Simulation summary

[PET-OMat-S (machine-learned potential)] ZrNbSi2Sb2 in P4mm: elastic constant C44 = 91.02 GPa, Poisson's ratio (Hill average) = 0.212, longitudinal speed of sound in a polycrystal = 5.690 km/s, transverse speed of sound in a polycrystal = 3.440 km/s, elastic Debye temperature = 420.6 K